{"formula": "NbBi6O12", "sg": "R-3, No. 148", "xc": "HSE06", "remark": "doubtful: it includes the strain energy of another functional's geometry", "heat of formation [eV/atom]": -1.40}
{"formula": "VFeCoAu", "sg": "Pmmm", "xc": "PET-OMat-S (machine-learned potential)", "heat of formation [eV/atom]": -0.01}
{"formula": "InSbSeTe2", "sg": "R3m, No. 160", "xc": "PET-OMAD-S+D3(BJ) (machine-learned potential)", "heat of formation [eV/atom]": -0.25}
{"formula": "UAu2", "sg": "Cmmm, No. 65", "xc": "BEEF-vdW", "heat of formation [eV/atom]": -0.36}
{"formula": "Zr6FeHg5", "sg": "Immm, No. 71", "xc": "PBEsol", "heat of formation [eV/atom]": -0.24}
{"formula": "C4H10Br2CuN10", "sg": "P-1, No. 2", "xc": "r2SCAN+D3(BJ)", "heat of formation [eV/atom]": -0.09}
{"formula": "HfRuGe", "sg": "P-6m2, No. 187", "xc": "r²SCAN", "heat of formation [eV/atom]": -0.58}
{"formula": "GdCoPbSi2", "sg": "Aem2, No. 39", "xc": "PBEsol", "heat of formation [eV/atom]": -0.43}